First-principles data

At the DFT-HSE06 level, HNSr [No. 63] shows a theoretical bandgap energy of 2.36 eV. According to MS-B86bl, Ag3AlNi [No. 8] has a theoretical bandgap energy of 0.00 eV. According to TM, NbWS3Se [Pm] has a theoretical bandgap energy of 0.00 eV. According to DFT-HSE06, Ni6S2Si [No. 107] has a theoretical bandgap energy of 0.00 eV. According to DFT-HSE06, CdO3Sr2 [No. 71] has a theoretical bandgap energy of 1.82 eV. At the DFT-r2SCAN level, VWCo2Ge2 [Pmn21] shows a theoretical bandgap energy of 0.00 eV. According to DFT-r2SCAN, the (010) Cd4HgSeTe4 surface [No. 8] (9.1-Å-thick slab) has a theoretical bandgap energy of 1.54 eV. At the DFT (LDA) level, the (11-20) Ge2MgSrZn2 surface [No. 164] (4.3-Å-thick slab) shows a theoretical bandgap energy of 0.00 eV.